First-principles data

crystal & symmetry & system & method & remark & result \\
\hline
monoclinic ZrO2 & P21/c & La on Zr's site, net spin 1 μB at charge 0 and 0 μB at charge -1 & DD-r2SCAN & the same atoms are lower as another defect; from an extrapolated curve; such barriers missed their lab check, and real ones can be far lower & Marcus capture barrier (electron capture at charge 0) 2.12 eV \\
gas-phase dissociation MnCp(CO)(NCMe)⁻ (rearranged) → Mn(CO)(NCMe)⁻ + Cp & - & NCMe: acetonitrile & ωB97M-V//ωB97X-D3(BJ) & not checked against measurements; a ground state's spin is unsure; the ion may have a lower form; spin-contaminated & dissociation energy at 0 K 3.24 eV \\
a Ga vacancy near the interface of SiO2 on GaN(1-100) & - & 6.3 Å into the GaN from interface 1, at a site bonded to 4 N, Fermi level at the VBM of GaN, against α-Ga & HSE06 & one site in one model; a hybrid's energy for a metal is a doubtful reference; not checked against measurements & formation energy (charge 0) 7.80 eV; formation energy (charge -1) 9.24 eV; formation energy (charge -2) 11.09 eV; formation energy (charge -3) 13.45 eV \\
BP (F-43m) with Te on 1.56% of the P sites (6.7×10²⁰ cm⁻³) & - & periodic array of neutral dopants, at the undoped r2SCAN lattice, no spin-orbit coupling & HSE06 on r2SCAN geometries & this method missed its lab check & optical effective mass (undoped host with as many electrons in rigid bands) 0.371 m_e; unscreened plasma energy (undoped host with as many electrons in rigid bands) 1.58 eV \\
hafnium silicate (HfSiO$_{4}$) & I4$_{1}$/amd, tetragonal & Si-La pair (Si$_\text{Hf}$–La$_\text{Hf}$), charge -2, spin 1/2, about C1 symmetry, nucleus: O with 1 Si at 1.60 Å and 1 Hf at 2.10 Å, 2.6 Å from the atom with the most spin & DD-PBE0 on HSE06 geometries & - & isotropic ¹⁷O hyperfine coupling a -57.9 MHz; axial ¹⁷O hyperfine coupling b (A∥ = a + 2b) -4.60 MHz; quadrupole coupling eQVzz/h of ¹⁷O -2.67 MHz; net spin on the atom (in its Voronoi cell) 0.045 electrons \\
low-cristobalite SiO$_{2}$(101) (single-silanol coverage: 4.9 nm⁻²) & - & band of the symmetric C-H stretch of CH3 bonded to Mo (one mode per cell) at the reacting site after the step O-MoCl4* + AlMe3 → O-MoMeCl3* + AlMe2Cl (earlier: MoCl5 binds at O-H and loses Cl as HCl), 1.6 nm² surface cell & r2SCAN+rVV10 & such values missed their lab check in r2SCAN+rVV10; the product may have lower forms & harmonic wavenumber 2985 cm-1; anharmonic wavenumber (Morse estimate) 2858 cm-1; harmonic wavenumber with D in place of H 2141 cm-1 \\
fluorinated α-Al$_{2}$O$_{3}$(0001) with 5.1 terminal F and 5.1 bridging F per nm² & - & recoil ejection of Al from the surface, Al given momentum along the outward surface normal, 5 Al-O and 1 Al-F bonds to the rest of the surface, Δz = 3.24 Å below the highest atom, 1.37 nm² cell, 0 K & r2SCAN molecular dynamics & not checked against measurements & outward kinetic energy left to the Al once it has escaped (estimated after a recoil of 25.42 eV) 1.54 eV \\
tungsten (W) & Im-3m, cubic & substitutional Pt on the W site at the 1/2⟨111⟩ 71° mixed dislocation, 1/2⟨111⟩(110) slip system, dislocation line along ⟨111⟩, one defect every 8.2 Å along the dislocation & GGA-PBEsol & - & distance from Pt to its nearest atom (at the core) 2.60 Å; Löwdin charge of Pt (at the core) 0.36 e; distance of its best site from the core's centre 2.0 Å; excess Voronoi volume of its best site in the clean core 13.0 % \\
amorphous In-Ga-Zn-O (In:Ga:Zn = 2:1:3) & - & Zn atom (bonded to 4 O; 3.49 Å from the defect) at an O vacancy (charge +2; the missing O was bonded to 2 In and 1 Zn; nearest metals Zn at 2.1 Å, In at 2.4 Å, In at 2.8 Å, Zn at 3.1 Å and Zn at 3.1 Å) & LAK on r2SCAN geometries & such values missed their lab check; a learned potential made the glass; includes a lasting rearrangement of the glass & quadrupole coupling C_Q of ⁶⁷Zn 13.5 MHz \\
Ru(CH3C(CH)CHC(CH2)CH3) adsorbed on Ru(10-15) precovered with 13.3 O per nm² & - & 1.35 nm² cell & rev-vdW-DF2 & the layer rearranges into a higher form than its reference, and a lower one may exist; the search may have missed a lower arrangement of the layer & net Bader charge on the adsorbate 1.36 e; work function change on adsorption -1.90 eV; highest harmonic wavenumber of the adsorbate 3121 cm-1 \\
diffusion of the pair of substitutional S and a vacancy on Al sites along the Σ3 (112)[1-10] symmetric tilt grain boundary in CsCl-type RhAl & - & - & GGA-PBEsol & not checked against measurements & segregation energy from the same defect in bulk RhAl (negative if bound) -0.99 eV \\
the gas-phase dissociative electron attachment e⁻ + WHEt5 → WHEt4 + C2H5⁻ & - & - & B2GP-PLYP-D3(BJ)//ωB97X-D3(BJ) & not checked against measurements & thermochemical threshold energy at 0 K 1.98 eV \\
hydrogen interstitial (H_i) in a-In-Ga-Mg-O with In:Ga:Mg = 1:1:1 & - & Fermi energy at E$_{C}$, chemical potential set by ½H$_{2}$ & HSE06 (relaxed in HSE06) & a learned potential made the glass; not checked against measurements & standard deviation over sites of the formation energy (charge +1) 0.27 eV; standard deviation over sites of the formation energy (charge -1, counting only the hydride at -1) 0.26 eV \\
the aqueous cleavage of the Ge-Ge bond of Ge(OH)-Ge at a corner of a ten-atom cage cut from germanium and capped with H, as on a (111) face (a cluster model of germanium) by F⁻ & - & 3 further explicit waters, etchant at 1 mol/L, direct path with no adduct & ωB97M-V/C-PCM//B3LYP-D4 & this method missed its lab check & Gibbs energy of the reactant complex relative to the separated reactants (25 °C) 28.3 kJ/mol; Gibbs energy of the intermediate relative to the separated reactants (with the bond broken and a new group on the center, 25 °C) 85.9 kJ/mol; Gibbs energy of the second transition state relative to the separated reactants (H transfer, 25 °C) 132.4 kJ/mol; Gibbs energy of the product complex relative to the separated reactants (25 °C) 63.3 kJ/mol \\
F-43m phase of BP with Sn-for-B substitution at 3.12% of the B positions (doping level 1.3×10²¹ cm⁻³) & - & neutral dopants arranged periodically, fixed undoped r2SCAN cell, without spin-orbit interaction & HSE06 on r2SCAN geometries & not checked against measurements & number of free electrons per dopant 1; computed band gap of the undoped host 1.961 eV \\
amorphous form of Ga$_{2}$O$_{3}$ & - & O atom (bonded to 3 Ga; 2.86 Å from the defect) at an O vacancy (charge +2; the missing O was bonded to 3 Ga; nearest metals Ga at 2.4 Å, Ga at 2.5 Å, Ga at 2.7 Å, Ga at 3.1 Å and Ga at 3.7 Å) & HSE06 on r2SCAN geometries & such values missed their lab check; a learned potential made the glass; includes a lasting rearrangement of the glass & quadrupole coupling C_Q of ¹⁷O 6.26 MHz \\
BaTiO$_{3}$ (perovskite, 8 f.u. cell, 2 Pb in place of Ba) & - & solid solution modeled by a single SQS, zero applied stress, Cm space group, a ≤ b ≤ c in pseudocubic notation & PBEsol on r2SCAN+rVV10 geometries & not checked against measurements & mean Born effective charge of Ti along a 6.54 e; mean Born effective charge of Ti along b 6.54 e; mean Born effective charge of Ti along c 5.61 e; mean Born effective charge of O along a -3.18 e; mean Born effective charge of O along b -3.18 e; mean Born effective charge of O along c -2.89 e \\
outward hopping of F at the Si termination of PtSi(011) & - & axis order b < a < c, 1.3 nm⁻² of F, most stable site (depth ≤ 2.37 Å) to most stable surface site & BEEF-vdW on rescaled rev-vdW-DF2 geometries & not checked against measurements; the saddle leads to a state with a displaced host atom & overall barrier (without zero-point energy) 1.18 eV \\
a 5-atom Re cluster on bare RuAl(110) & - & lowest heaped or upright form & GGA-PBEsol & - & shortest Re-Re distance within the cluster 2.42 Å; shortest distance to a surface Ru atom 2.40 Å; net Bader charge on the cluster -0.96 e; net Hirshfeld spin moment on the cluster 0.0 μB; adhesion energy against the free cluster frozen in this shape (positive if bound) 16.12 eV \\
gaseous SiH3(iPr) & - & name: isopropylsilane & G0W0@ωB97X-D3(BJ)//ωB97X-D3(BJ) & not checked against measurements & binding energy of occupied level 11 (counted from the highest, with levels of like energy grouped) 22.5 eV; binding energy of occupied level 12 (counted from the highest, with levels of like energy grouped) 25.0 eV \\
rhombohedral lanthanum aluminate & - & As-on-La substitution & HSE06 & - & emission width at 300 K (hole capture at charge -1) 0.78 eV \\
the aqueous cleavage of the Sc-N bond of ScCl2(H2O)-NHSc(OH)2(H2O) (a cluster model of ScN) by HF with H3O⁺ & - & 3 further explicit waters, etchant at 1 mol/L, its parts already together, a path on which the metal first binds the new group & PBE0-D3(BJ)/SMD//B3LYP-D4 & this method missed its lab check; the change with temperature is unreliable; a structure keeps a stray imaginary mode; rough, as its top isn't a saddle; the metal has fewer neighbors than in many solids, so may react far more easily than its film; the metal may hold too few waters; ωB97M-V's barriers on metals are below measured ones; forms with a further bridge, which can be much lower, were left out & log10 of the Eyring rate per bond in s⁻¹ (80 °C, 1 mol/L of preassociated etchant) 3.2 \\
3C-gallium phosphide & - & Sc-on-Ga substitution & r2SCAN with HSE06 band edges & - & only stable charge 0.00 e \\
activated complex of the bimolecular gas-phase abstraction in which Si(OCH$_{3}$)$_{4}$ and CH$_{3}$ react to form Si(OCH$_{2}$)(OCH$_{3}$)$_{3}$ and CH$_{4}$ & - & reaction path with 2S+1 = 2 & ωB97X-D3(BJ) & - & magnitude of the imaginary frequency 1798 cm-1; total Hirshfeld charge on the first reactant's atoms 0.03 e; net spin population on the first reactant's atoms 0.48 \\
gas-phase dissociative electron attachment e⁻ + Sn(MeCp)2 → Sn(MeCp)⁻ (rearranged) + MeCp & - & - & ωB97M-V//ωB97X-D3(BJ) & not checked against measurements & thermochemical threshold energy at 0 K 1.91 eV \\
InGaZnO$_{4}$ (amorphous, surface OH: 6.9 nm⁻²) & - & band of the O-H stretch of OH bonded to Ga and In (one mode per cell) at the reacting site after the step O-H* + AlMe3 → O-AlMe2* + CH4, 1.2 nm² surface cell & r2SCAN+rVV10 & not checked against measurements; one small patch, and a learned potential made the glass; the product may have lower forms & infrared intensity (per cell, field normal to the surface) 28 km/mol \\
the reaction Rh(C2H4)(Cp)* → Rh(C2H4)* + (Cp)* on Rh(111) & - & - & harmonic transition-state theory on optB88-vdW//rev-vdW-DF2 & the same calculation in rev-vdW-DF2 missed its lab check on barriers; an adsorbate's ring lies on the surface, and has nearly left its metal; DFT didn't follow the whole path & log10 of the forward rate constant in s⁻¹ (200 °C) 11.7; log10 of the forward rate constant in s⁻¹ (300 °C) 11.9; log10 of the forward rate constant in s⁻¹ (400 °C) 12.1 \\
amorphous organosilica (SiCOH) with a quarter of its siloxane linkages replaced by Si-CH$_{2}$-Si (represented by Si$_{32}$C$_{16}$O$_{48}$H$_{32}$) & - & reaction Si-C + HBr → Si-Br + H-C of one molecule with one Si-C bond, attack on Si bonded to 2 O and 2 C, cleaving one 1.87 Å bond to C that carries 2 H and 2 Si, at 103°, 114° and 116° to that bond, site chosen for low product energy & r2SCAN+rVV10 & barely checked against measurements; the glass is a bond-switching model; other bonds change too; probably about 0.2 eV too low, to judge by coupled cluster on molecules & transition-state energy (relative to the free gas and the empty glass) 2.93 eV; activation barrier (from the molecule's lowest state beside the bond) 3.33 eV \\
CH$_{3}$CHCH$_{2}$N(CH$_{3}$)CH$_{3}$* dissociating to CH$_{3}$CHCH$_{2}$* + N(CH$_{3}$)$_{2}$* on Al/Cu-terminated θ-CuAl$_{2}$ (101) & - & - & rev-vdW-DF2 & this method missed its lab check & activation barrier from the adsorbed reactant 1.13 eV \\
CH$_{3}$CH$_{2}$CCHCHCHCH on Co/Si-terminated CoSi$_{2}$(110) & - & - & r2SCAN+rVV10//rev-vdW-DF2 & the same calculation in rev-vdW-DF2 missed its lab check & formation energy (against CH4(g) and H2(g)) 6.59 eV \\
amorphous gallium zinc oxide with an atomic Ga:Zn ratio of 1:1 & - & Zn atom (bonded to 4 O; 3.92 Å from the defect) at an O vacancy (charge +2; the missing O was bonded to 1 Ga and 3 Zn; nearest metals Ga at 2.1 Å, Zn at 2.2 Å, Zn at 2.3 Å, Zn at 2.4 Å and Zn at 3.7 Å) & r²SCAN & such values missed their lab check; a learned potential made the glass & quadrupole coupling C_Q of ⁶⁷Zn -10.3 MHz; field-gradient asymmetry η 0.44 \\
wurtzite AlN & P63mc & Hf on Al's site next to a vacancy of N, charge 0, spin 1, about Cs symmetry, nucleus: N with 4 Al at 1.87 to 1.92 Å, 3.63 Å from the atom with the most spin, mean of 2 alike & r2SCAN on HSE06 geometries & - & quadrupole coupling eQVzz/h of ¹⁴N -0.14 MHz; net spin on the atom (in its Voronoi cell) 0.056 electrons \\